DFT results

Formula	Case	Theory	Remark	Core-level C 1s binding energy (from the vacuum level of the adsorbate-free surface, calibrated to one measured line) [eV]
dried amorphous SiO2, with strained, exposed Si and 1.4 free OH per nm²	C atom (in C5H7O2; bonded to H and 2 C) of reacted acetylacetone (enol) (split into C5H7O2 (on Si) and H (on O)), coverage 0.69 per nm²	r2SCAN ΔSCF on r2SCAN+rVV10 geometries	its lab check passed, but had no case like this; one small patch, and a learned potential made the glass; the surface is metastable, as it has a lower form; other products may be lower	290.95